r2SCAN on HSE06 geometries run on aluminum nitride, Ca dopant on an Al site, charge 0, spin 1/2, about Cs symmetry, nucleus: Al with 4 N at 1.86 to 1.90 Å, 1.9 Å from the atom with the most spin, mean of 2 alike (remark: the isotropic part lacks core polarization) finished: isotropic ²⁷Al hyperfine coupling a = -25.8 MHz, axial ²⁷Al hyperfine coupling b (A∥ = a + 2b) = 0.55 MHz